According to HSE06 on r²SCAN geometries, an O atom (bonded to 2 In and 1 Zn; 3.14 Å from the defect) at an O vacancy with one H 4.1 Å away (charge +1; as H on metal; the missing O was bonded to 2 Ga and 1 Zn; the metals nearest to the vacant site are Zn at 2.0 Å, Ga at 2.5 Å, Ga at 3.3 Å, In at 3.6 Å and In at 3.7 Å) in InGaZnO4 in a low-density amorphous state at 4.75 g/cm³ (remark: such values missed their lab check; a learned potential made the glass; includes a lasting rearrangement of the glass) has a ¹⁷O QCC (C_Q) of 6.31 MHz. At the r²SCAN on HSE06 geometries level, a S–Cu defect pair (S_O–Cu_Zn) in OZn (charge +2, spin 1/2, about C1 symmetry) shows a sum of Cu atomic spin populations of 0.45 electrons, a sum of O atomic spin populations of 0.28 electrons, a sum of S atomic spin populations of 0.21 electrons and a sum of Zn atomic spin populations of 0.05 electrons. According to r²SCAN+rVV10, the reaction W(CO)6 → W(CO)5* + CO* (dissociative adsorption) on bare Re(0001) facet (1.05 nm² cell) (remark: the saddle may be that of another motion) has a Bader charge on the reacting W atom in the transition state of 1.52 e and a Bader charge on the reacting C atom in the transition state of 0.22 e. At the r²SCAN level, an In atom (bonded to 6 O; to 5 O without the defect; 2.61 Å from the defect) at interstitial H (charge +1; as a hydroxyl; nearest metals Ga at 2.5 Å, In at 2.6 Å, Ga at 2.7 Å, Ga at 2.8 Å and In at 3.2 Å) in amorphous In-Ga oxide (In:Ga = 1:2) (remark: not checked against measurements; a learned potential made the glass; without the cell's charged background, about 0.2 eV higher per unit of positive charge; with the core hole its sign may differ) shows a ΔEB(In 1s, initial state) with respect to the pristine-film In average of 0.66 eV and an In 1s binding energy shift without final-state effects, relative to the same atom in the absence of the defect of 0.26 eV. According to r²SCAN, an O atom (bonded to 1 In and 2 Ga; 3.85 Å from the defect) at an O vacancy holding two H (charge 0; as two H on metals; the missing O was bonded to 4 In; nearest metals In at 2.2 Å, In at 2.2 Å, In at 2.3 Å, In at 2.4 Å and Ga at 3.7 Å) in amorphous ternary oxide containing indium and gallium in a mole ratio of 2 to 1 (remark: such values missed their lab check; a learned potential made the glass) has a ¹⁷O QCC (C_Q) of 4.44 MHz and a quadrupolar asymmetry parameter ηQ of 0.40. At the PBEsol level, S interstitial migration in theta-Al2O3 (path: the lowest for long-range travel along one line, charge -2) (remark: not checked against measurements) shows a lowest eigenvalue of the saddle-point elastic dipole tensor relative to the orientation-averaged ground state (positive for lattice expansion) of -14.1 eV, a middle eigenvalue of ΔP = P_saddle − ⟨P_ground state⟩, with ⟨ ⟩ the average over orientations (positive for lattice expansion) of -0.6 eV and a largest eigenvalue of ΔPij = Pij(saddle) − ⟨Pij(ground state)⟩ averaged over orientations (positive for lattice expansion) of 16.4 eV. At the r²SCAN-D4/SMD//B3LYP-D4 level, the aqueous oxidation of the Si-As bond of SiH2(OH)-AsH2 (a cluster model of arsenic-doped silicon) by H2O2 with HF (3 further explicit waters, etchant at 1 mol/L, its parts already together, multistep oxidation) (remark: this method missed its lab check) shows a free energy of activation ΔG_act (25 °C, max. rise from reactants or any prior minimum) of 49.2 kJ mol⁻¹ and a log10 of the per-bond transition state theory rate in s⁻¹ at 25 °C with 1 M preformed etchant complex of 4.2. At the r²SCAN+rVV10 level, wurtzite AlN co-doped with Mg (8.33% of cation sites) and Si (8.33% of cation sites) ((0001) film at -3% biaxial strain, one quasi-random Al40Mg4Si4N48 cell, uniform polarization reversal through the layered hexagonal structure) shows an average anion displacement relative to the cations of 1.282 Å and an effective charge of an anion over its travel of -2.91 e. According to rev-vdW-DF2, the reaction HI* → H* + I* on Ru(0001) precovered with 1.3 dmpd per nm² (1.59 nm² cell, dmpd: 2,4-dimethylpentadienyl) (remark: this method missed its lab check on clean surfaces' barriers; the saddle is mainly another motion than the bond's breaking) has a reverse barrier referenced to the products adsorbed separately of 2.50 eV. At the rev-vdW-DF2 level, W(CH3)6(g) + 6 H2O(g) → W(s) + 6 CO(g) + 15 H2(g) (remark: this method missed its lab check, putting depositions too far uphill) shows a ΔEel for the reaction of 9.27 eV, a free energy change of the reaction at 200 °C, 1 bar of each gas of -1.92 eV, a free energy change of the reaction at 300 °C, 1 bar of each gas of -3.65 eV and a free energy change of the reaction at 400 °C, 1 bar of each gas of -5.41 eV. According to PBEsol, bulk diffusion of Mg in Mo (remark: the same calculation in r2SCAN missed its lab check) has an activation energy of diffusion, Ea, with any defect formation energy included of 4.15 eV. According to PBEsol (partly with r²SCAN force constants) + T-matrix and Boltzmann transport, an interstitial Fe atom (Fe_i) in SeZn (charge +1, 3 unpaired electrons, no free-carrier scattering) (remark: the same calculation in r2SCAN missed its lab check on dopants that give free carriers; the defect's scattering is probably a little low; leaves out scattering by the defect's spin or reorientation) has a critical defect density nc for a 10% loss of lattice thermal conductivity (LTC) at 300 K of 1.4e+19 cm⁻³ and a critical defect density nc for a 50% loss of lattice thermal conductivity (LTC) at 300 K of 2.8e+20 cm⁻³.